Task: estimate the ωB97M-V/SMD//B3LYP-D4 with 12 explicit outer waters and a learned potential's vibrations result for the aqueous conversion of [Mn(O2)(H2O)4]⁺ (octahedral, quintet, ligand bound by 2 O) to [Mn(O2)(H2O)5]⁺ (pentagonal bipyramidal, quintet, ligand bound by 2 O) (balanced by liquid water; ligand, in any protonation state: peroxide) (remark: not checked against measurements; unsure by about 10 kJ/mol; spin-contaminated).
Answer: standard Gibbs energy change at 25 °C 1.0 kJ/mol

Task: estimate the LAK on r2SCAN geometries result for a Ga atom (neighbours O at 1.81, 1.84, 1.85 and 1.87 Å; nearest metal Zn at 3.07 Å; 2.66 Å from the defect) at interstitial H (charge 0; as H on metal; nearest metals Ga at 1.7 Å, Ga at 2.7 Å, In at 2.9 Å, Ga at 3.0 Å and Ga at 3.1 Å) in amorphous In-Ga-Zn-O (In:Ga:Zn = 1:2:1) (remark: a learned potential made the glass; this form is never the stable one in HSE06).
Answer: net s spin on the atom (in its PAW sphere) -0.002 electrons, net p spin on the atom (in its PAW sphere) -0.004 electrons and net d spin on the atom (in its PAW sphere) 0.001 electrons

Q: What does HSE06 on r2SCAN+rVV10 geometries give for Fe-doped antipolar orthorhombic Pbca Hf0.5Zr0.5O2 with 18.8% Fe on the cation sites and 4.69% charge-compensating O vacancies on the O sites (stress-free, Hf13Zr13Fe6O61 SQS supercell, one configuration) (remark: not checked against measurements)?
A: The energy relative to the polar Pca21 phase is -8.7 meV per formula unit.

Task: estimate the HSE result for the aluminum self-interstitial (Al(i)) in sapphire (Al2O3) (charge -2, spin 1/2, about C3 symmetry, nucleus: Al with 3 O at 1.89 Å, part of the defect and with the most spin) (remark: the state is in doubt; the isotropic part lacks core polarization).
Answer: isotropic ²⁷Al hyperfine coupling a 435 MHz and axial ²⁷Al hyperfine coupling b (A∥ = a + 2b) 48.9 MHz

Task: estimate the r2SCAN+rVV10 result for a t-ZrO2 (110) slab in vacuum (P42/nmc, 6 cation layers) (2 adsorbed HF per face per 26 Å² surface unit cell, indices based on a 3.6 × 3.6 × 5.2 Å unit cell) (remark: not checked against measurements).
Answer: spacing between cation layers 1 and 2 (counted from the surface, mean of both faces) 2.549 Å, spacing between cation layers 2 and 3 (counted from the surface, mean of both faces) 2.537 Å and spacing between cation layers 3 and 4 (counted from the surface, mean of both faces) 2.543 Å

Q: What does GGA-PBEsol give for Au_6 cluster on the clean TaC(100) surface (before reaction with the surface) (remark: the same calculation in r2SCAN+rVV10 missed its lab check; a larger cell may hold a lower, longer shape)?
A: The energy of the heaped or upright form less the flat-lying form is -0.09 eV.

Task: estimate the r2SCAN on r2SCAN+rVV10 geometries result for a surface O atom (bonded to 3 Mo, and to Si of the adsorbate; 0.3 Å above the adsorbate-free surface's top heavy atom) beside reacted SiH3(NiPr2) (split into C6H16NSi (on O) and H (on Mo)) on Mo(110) with half a monolayer of O adsorbed at three-fold hollows in a (2×1) pattern (coverage 0.89 × 10¹⁴ cm⁻²) (remark: other products may be lower).
Answer: Bader charge of O (ground state) -1.43 e and Bader charge of O (with the core hole, counting its charge) -0.92 e

Task: estimate the RPBE result for C (space group Fd-3m) (in shear on (111) along [-1-12], other stresses relaxed) (remark: the same calculation in r2SCAN missed its lab check; the crystal gives way abruptly).
Answer: ideal shear strength (first peak of the true stress) 125.8 GPa

Q: What does PBE0-D3(BJ)//ωB97X-D3(BJ) give for the gas-phase dissociative electron attachment e⁻ + GeH3(OtBu) → GeH3 + OtBu⁻ (remark: not checked against measurements)?
A: The thermochemical threshold energy at 0 K is 1.88 eV.

Q: What does r2SCAN ΔSCF give for a Ga atom (neighbours O at 1.89, 1.94, 1.94 and 2.20 Å; H at 1.57 Å; nearest metal Ga at 2.86 Å; 1.57 Å from the defect) at an O vacancy holding two H (charge 0; as two H on metals; the missing O was bonded to 1 In and 2 Ga; nearest metals Ga at 2.1 Å, Ga at 2.4 Å, In at 2.5 Å, Ga at 2.9 Å and Ga at 3.3 Å) in amorphous In-Ga-Zn-O (In:Ga:Zn = 1:4:1) (remark: not checked against measurements; a learned potential made the glass)?
A: The core-level Ga 2p binding-energy shift (relative to its element's mean in the defect-free film) is -0.10 eV.

Task: estimate the transition-state theory on rev-vdW-DF2//r2SCAN+rVV10 result for the reaction [C4H11O3Si]H* + HfCl4 → [C4H11O3Si]HfCl3* + HCl at a full inhibitor layer of butyltrihydroxysilane (bound by Si(nBu)(OH)3 → SiC4H11O3* + ½ H2; 5.4 per nm²) on bare (110) face of tungsten (1.48 nm² supercell, gas pressure 10 Pa) (remark: not checked against measurements; from a constrained structure, not a true saddle; with estimated vibrations).
Answer: Arrhenius activation energy of the reaction from the adsorbed state (250 °C) 1.82 eV, log10 of the rate constant of the reaction from the adsorbed state in s⁻¹ (250 °C) -6.2 and log10 of the reaction probability per collision (250 °C) -20.5

Q: What does r2SCAN-D4/SMD//B3LYP-D4 give for the aqueous SiH2(NH2)-NHSiH3 + H2O reaction assisted by H3PO4 (Si–N cleavage, cluster model of hydrogen-rich nitride or polysilazane) (associative pathway, 3 additional explicit waters, etchant concentration 1 mol/L) (remark: this method missed its lab check; no saddle was found, so a constrained structure stands in for it)?
A: The Gibbs energy of the sixth transition state relative to the separated reactants (Si-N breaks, 25 °C) is -12.0 kJ/mol.

Q: What does ωB97M-V//ωB97X-D3(BJ) give for gaseous RhCp(NCMe) (name: (acetonitrile)(cyclopentadienyl)rhodium) (remark: spin-contaminated)?
A: The C 2p share of the extra electron's orbital in the relaxed anion is 39 %, the Rh 4d share of the extra electron's orbital in the relaxed anion is 19 %, the N 2p share of the extra electron's orbital in the relaxed anion is 19 %, the C 2s share of the extra electron's orbital in the relaxed anion is 10 %, the H 1s share of the extra electron's orbital in the relaxed anion is 4 % and the share of the extra electron's orbital in the relaxed anion that lies outside the free atoms' occupied shells is 7 %.

Q: What does r2SCAN+rVV10 give for single Zn atom on suspended graphene with a hexavacancy (one C6 ring missing) whose 6 rim atoms are each saturated with one F (remark: this method missed its lab check)?
A: The energy relative to the free atom (at the transition state for passing through) is 2.82 eV, the energy relative to bulk Zn (at the transition state for passing through) is 4.50 eV and the energy relative to an adatom on the pristine sheet (at the transition state for passing through) is 2.96 eV.

Task: estimate the ωB97M-V/SMD//B3LYP-D4 result for the fifth transition state in the aqueous cleavage of the Si-N bond of SiF3-NHSiH3 (a cluster model of silicon nitride) by acetic acid (3 further explicit waters, etchant at 1 mol/L, associative path; at this point: Si-N breaks).
Answer: Si-N Wiberg bond order (bond to the leaving group) 0.05, intrinsic atomic orbital charge on the central Si 2.00 e and intrinsic atomic orbital charge on the leaving N -1.02 e

Q: What does PBE0-D3(BJ) give for the gas-phase reaction SeH(NHMe) → Se + MeNH2 (remark: not checked against measurements)?
A: The reaction enthalpy at 298 K is 125.5 kJ/mol and the reaction entropy at 298 K and 1 bar is 119 J/(mol K).

Q: What does ωB97M-V//ωB97X-D3(BJ) give for the gas-phase dissociative electron attachment e⁻ + Mg(NH2)(OiPr) → Mg(NH2)⁻ + OiPr (remark: not checked against measurements)?
A: The thermochemical threshold energy at 0 K is 3.12 eV.

Task: estimate the r2SCAN+rVV10 result for a Cl adatom on bare TiN(100) (remark: not checked against measurements; the program warned about an electronic state).
Answer: adsorption energy from the free atom (negative if bound) -4.177 eV

Task: estimate the RPBE result for one Ir adatom on Ir(111) with substitutional Mg at x = 0.25 in the first atomic layer (remark: not checked against measurements; the added element's arrangement is assumed).
Answer: hopping diffusion barrier in the easiest direction 1.275 eV and barrier for exchange with a surface atom 0.955 eV

Task: estimate the scalar-relativistic Hartree-Fock result for an isolated pair of neutral Ca and Zn atoms (lowest electronic state found, relative to the separate atoms) (remark: not checked against measurements).
Answer: interaction energy (1.1 Å apart) 61.75 eV, interaction energy (1.2 Å apart) 42.59 eV, interaction energy (1.3 Å apart) 29.93 eV, interaction energy (1.4 Å apart) 21.57 eV, interaction energy (1.5 Å apart) 16.01 eV and interaction energy (1.6 Å apart) 12.23 eV

Task: estimate the RPBE result for an antimony-for-nickel substitution (Sb(Ni)) in B2 NiAl (remark: not checked against measurements).
Answer: relaxation volume 17.2 Å³, slope of the formation energy with tensile biaxial strain in the (001) plane -110 meV/% and slope of the formation energy with tensile strain under uniaxial stress along [100] -33 meV/%

Task: estimate the scalar-relativistic r2SCAN result for a free pair of neutral copper and lutetium atoms (most stable electronic state found within the spin-unrestricted approach).
Answer: net number of unpaired spins (1.4 Å apart) 2, net number of unpaired spins (1.5 Å apart) 2, net number of unpaired spins (1.6 Å apart) 2, net number of unpaired spins (1.8 Å apart) 2, net number of unpaired spins (2 Å apart) 0.00 and net number of unpaired spins (2.2 Å apart) 0.00

Task: estimate the RPBE//rev-vdW-DF2 result for BC_ad → B_ad + Cad on CoSi2(111) (Si termination) (remark: not checked against measurements; the surface itself rearranges).
Answer: reaction energy (each species adsorbed separately) 1.06 eV

Q: What does r2SCAN+rVV10 give for antipolar orthorhombic (Pbca) HfO2 with Al on 3.12% of the cation sites and Nb on 3.12% of the cation sites (stress-free, one quasi-random Hf30AlNbO64 cell)?
A: The effective coordination number of Al is 5.5, the mean bond length of Al is 1.979 Å, the effective coordination number of Hf is 6.8, the mean bond length of Hf is 2.132 Å, the effective coordination number of Nb is 6.6 and the mean bond length of Nb is 2.046 Å.

Task: estimate the ωB97M-V//ωB97X-D3(BJ) result for the unimolecular decomposition Fe(PF3)2⁻ → PF3 + Fe(PF3)⁻ in vacuum (remark: not checked against measurements).
Answer: dissociation energy at 0 K 1.39 eV

Task: estimate the HSE06 ΔSCF on r2SCAN+rVV10 geometries result for a C atom (in C3H9Si; bonded to 3 H and Si; one of 3 alike) of reacted SiHMe3 (split into C3H9Si (on O) and H (on Si)) on dehydrated a-SiO2 (strained, exposed Si sites, 1.4 free OH nm⁻²) (coverage 0.69 × 10¹⁴ cm⁻²) (remark: not checked against measurements; one small patch, and a learned potential made the glass; the surface is metastable, as it has a lower form; other products may be lower).
Answer: core-level C 1s binding-energy shift (relative to C bonded to 3 H and Si in gaseous SiHMe3) -0.27 eV

Q: What does dielectric-dependent range-separated hybrid r2SCAN give for an adsorbed H adatom on a free-standing single puckered layer of GeS (remark: such values missed their lab check)?
A: The transition level above valence band (+1/-1) is 1.91 eV, the transition level below conduction band (+1/-1) is 1.55 eV and the transition level relative to the vacuum level (+1/-1) is -4.23 eV.

Task: estimate the CCSD(T)//ωB97X-D3(BJ) result for the reaction GaF3(CO)(g) + e⁻ → GaF2(CO)⁻(g, weakly bound fragment complex) + F(g) (remark: not checked against measurements).
Answer: thermochemical threshold energy at 0 K 2.69 eV

Task: estimate the HSE06 on r2SCAN geometries result for an additional tin atom in the amorphous Al2O3 matrix (averaged over the lowest-energy site in each cell) (remark: not checked against measurements; a learned potential made the glass).
Answer: transition level above valence band (+4/+2) 1.51 eV and transition level above valence band (+2/0) 3.99 eV

Task: estimate the r2SCAN+rVV10 result for Si-doped o-ZrO2 (Pca2₁) at 12.5% of the cation sites, with the dopants layered in successive adjacent cation planes perpendicular to a (at zero stress, Zr28Si4O64 supercell without domain walls, tensor axes: 1 long axis, 3 along P (P = 0 in fluorite)) (remark: not checked against measurements).
Answer: piezoelectric constant d31 1.3 pm/V, piezoelectric constant d32 -3.9 pm/V, piezoelectric constant d15 -0.1 pm/V and piezoelectric constant d24 12.5 pm/V

Q: What does r2SCAN+rVV10 give for a shorted capacitor of polar (Pca21) Hf0.5Zr0.5O2 (001) between W(110) electrodes (10 cation planes thick, ordered alloy, bcc W strained to fit the film, abrupt single-domain model, polarization counted from cubic fluorite, planes counted from the interface that the polarization points away from) (remark: not checked against measurements)?
A: The density of states at the Fermi level in cation plane 7 is 5.3e-05 per eV per cation, the density of states at the Fermi level in cation plane 8 is 0.00064 per eV per cation, the density of states at the Fermi level in cation plane 9 is 0.0087 per eV per cation and the density of states at the Fermi level in cation plane 10 is 0.22 per eV per cation.

Task: estimate the B2GP-PLYP-D3(BJ)//ωB97X-D3(BJ) result for the gas-phase dissociation AlMe2(NH3) → AlMe(NH3) + CH3 (remark: not checked against measurements).
Answer: bond dissociation energy at 0 K 2.27 eV